The (11-20) surface of Si2GeSn in P3m1 (6.1 Å film, hydrogen-capped) was studied in PBE, where its electron affinity equals 3.08 eV.